amorphous hydrogenated silicon with 10 at.% hydrogen content (simulated as H12Si108), reaction Si-H + NH3 → Si-NH2 + H2 of one molecule with one Si-H bond, at one 1.5 Å bond picked as typical, with the attacked Si bonded to H at 1.50, Si at 2.35, Si at 2.36 and Si at 2.36 Å, and the leaving H to 1 Si, in the product; r²SCAN+rVV10 (remark: a learned potential made the glass); Bader charge on the attacked Si atom: 0.95 e; Bader charge of the molecule-derived N: -1.64 e
amorphous SiOCN (hydrogen content 11 at.%, cell composition Si40O40N18C10H14), reaction Si-C + HBr → Si-Br + H-C of one molecule with one Si-C bond, at one 1.86 Å bond picked as typical, with the attacked Si bonded to 2 O, 1 N and 1 C, and the leaving C to 2 H and 2 Si at angles of 109°, 110° and 112° to the bond, at the transition state; r²SCAN+rVV10 (remark: the glass is a bond-switching model; the highest of 2 saddles; a higher saddle may lie on the way); Bader charge on the attacked Si atom: 3.14 e; net atomic charge of the leaving C from Bader analysis: -1.34 e; Bader charge of the molecule-derived Br: -0.60 e; Bader charge q(H) of the transferred atom: 0.27 e